1. amorphous oxide with a metal composition of In:Ga:Zn = 5:1:6, O atom (neighbours In at 2.10 Å (which has 4 O), Zn at 2.14 Å (5 O), In at 2.16 Å (5 O), Zn at 2.24 Å (5 O)), melt-quench model no. 2, without defects: HSE06 ΔSCF on r2SCAN geometries (remark: not checked against measurements; a learned potential made the glass) core-level O 1s binding-energy shift (relative to its element's mean in the defect-free film) 0.08 eV
2. S substituting for Ni at the metastable form of the coincidence interface of Si-terminated NiSi2(111) with O-terminated α-quartz SiO2(0001), A = 0.88 nm² per solute, coincidence lattice of 7:4 surface meshes, azimuthal rotation 19.1°, SiO<sub>2</sub> strained by 2.4% and 2.4%: RPBE (remark: the same calculation in r2SCAN missed its lab check; an idealized interface, with no sites tried inside the SiO2; the partner has distorted; the clean interface may be only metastable; the fracture surfaces are metastable; the conductor would break within itself first; the bare oxygen-rich face may have a lower form) Rice-Wang change in the work of separation per solute atom (negative if embrittling) (solute on the NiSi2 fracture surface) -1.69 eV
3. process H<sub>2</sub>O<sub>2</sub> + Ga(OH)<sub>2</sub>(PH<sub>2</sub>)(H<sub>2</sub>O) → H<sub>2</sub>O + Ga(OH)<sub>2</sub>(OPH<sub>2</sub>)(H<sub>2</sub>O) in the aqueous phase, 1 M undissociated species in pure water, implicit solvent only: ωB97M-V/C-PCM//B3LYP-D4 (remark: checked against only a few measurements) Gibbs energy of reaction at 25 °C -336.1 kJ/mol
4. a 5-atom Rh cluster on TiN(111), with a full layer of NH in the places of the next N, lowest form found, unreacted with the surface: PBEsol (remark: the same calculation in r2SCAN+rVV10 missed its lab check; rests on an intact structure that is metastable against reacting with the surface; an idealized termination) binding energy per atom against isolated adatoms (positive if bound) 0.45 eV, energy to detach one atom as an isolated adatom 1.09 eV, energy per atom relative to the bulk metal 2.58 eV, binding energy per atom against free atoms (positive if bound) 4.09 eV
5. LiNbO3-type LiTaO<sub>3</sub>, Ru-for-Ta substitution: HSE06 (remark: less sure for a partly filled d or f shell; the host's gap is unsure) transition level above valence band (-2/-3) 4.27 eV, transition level below conduction band (-2/-3) 1.22 eV
6. the gas-phase dissociative ionization e⁻ + ZnEt(NHMe) → Zn(NHMe)⁺ + C2H5 + 2 e⁻: ωB97M-V//ωB97X-D3(BJ) (remark: not checked against measurements; a ground state's spin is unsure) thermochemical threshold energy at 0 K 10.71 eV
7. single gas-phase pair of neutral Ar and Fe atoms, lowest-lying state found, taken as positive with the positive pole at Fe: scalar-relativistic r2SCAN dipole moment (1.1 Å apart) 1.39 D, dipole moment (1.2 Å apart) 1.63 D, dipole moment (1.3 Å apart) 1.36 D, dipole moment (1.4 Å apart) 0.98 D, dipole moment (1.5 Å apart) 0.55 D, dipole moment (1.6 Å apart) -0.56 D
8. gaseous SiMe3(OPh), name: trimethyl(phenoxy)silane: B2GP-PLYP-D3(BJ)//ωB97X-D3(BJ) (remark: not checked against measurements) vertical ionization energy 8.57 eV, adiabatic ionization energy 7.96 eV
9. amorphous oxide with a metal composition of In:Ga:Zn = 1:3:6, O atom (bonded to 4 Zn; 3.52 Å from the defect) at interstitial H (charge -1; as a hydroxyl; nearest metals Zn at 2.4 Å, Zn at 2.5 Å, Ga at 2.8 Å, Ga at 2.9 Å and Zn at 2.9 Å): HSE06 on r2SCAN geometries (remark: such values missed their lab check; a learned potential made the glass; it may ionize in a larger cell; metals trap two of the electrons, and in HSE06 such forms are almost never as stable as charge +1) quadrupole coupling C_Q of ¹⁷O 2.10 MHz
10. first transition state in the aqueous oxidation of the Si-Si bond of Si(SiH3)2(OH)-SiH3 (a cluster model of silicon) by H2O2, 6 further explicit waters, etchant at 1 mol/L, multistep oxidation; at this point: Si-O forms and 2 H transfers: B3LYP-D4/C-PCM Si-Si distance (bond to the leaving group) 2.352 Å, magnitude of the imaginary frequency 506 cm-1, Si-O distance (forming bond) 2.646 Å, angle between the forming bond and the bond to the leaving group 79 degrees
11. PbTiO<sub>3</sub> with the perovskite structure, orthorhombic Amm2 film, (001) epitaxy, isotropic in-plane strain +2%, pseudocubic b ≥ a: PBEsol (remark: not checked against measurements) mean polar displacement of Ti along a 0.225 Å, mean polar displacement of Ti along b 0.225 Å, mean polar displacement of Ti along c 0.000 Å
12. neutral pyridine loss from gaseous SiCl<sub>2</sub>(py) upon electron attachment to give SiCl<sub>2</sub>⁻, py: pyridine: PBE0-D3(BJ)//ωB97X-D3(BJ) (remark: not checked against measurements) thermochemical threshold energy at 0 K -0.20 eV
13. a free-standing (101) film of 5 cation layers cut from tetragonal (P42/nmc) HfO2, indexed on a 3.6 × 3.6 × 5.2 Å cell, 1×2 cell, bare: one-shot HSE06 on r2SCAN+rVV10 orbitals and geometries (remark: not checked against measurements; it may have no barrier to the lower form; only metastable; the k-mesh can miss a band edge) electron affinity (from the bulk band edge, mean of both faces) 1.97 eV
14. TiO<sub>2</sub>:Te (rutile, 1 Te_Ti in 16 f.u.), stress-free, space group Fmm2, the ideal rutile cell's axes a ≤ b: r2SCAN+rVV10 (remark: not checked against measurements; functionals disagree on how polar it is; its symmetry isn't settled; undoped rutile TiO2 comes out much too soft; includes local shifts around the defects) mean polar displacement of Ti along a 0.010 Å, mean polar displacement of Ti along b 0.010 Å, mean polar displacement of Ti along c 0.000 Å
15. In4AsP3 (P-43m), interstitial Ru, an ordered alloy: r2SCAN+rVV10 with HSE06 band edges (remark: a lower state may be missing) zero phonon line (hole capture at charge 0) 0.68 eV, relaxation energy (hole capture at charge 0) 0.25 eV, mean phonon energy (hole capture at charge 0) 16 meV, lower bound on the Huang Rhys factor (hole capture at charge 0) 15.7, classical barrier to nonradiative capture (hole capture at charge 0) 0.19 eV, emission width at 300 K (hole capture at charge 0) 0.27 eV
16. gas-phase dissociation BMe2(NEt2) → BMe2 + NEt2: PBE0-D3(BJ)//ωB97X-D3(BJ) (remark: not checked against measurements) bond dissociation energy at 0 K 5.06 eV